First-principles data

orthorhombic Bi2CaSiO6 (Pnma, no. 62) by DFT-r2SCAN => volume 15 Å³/atom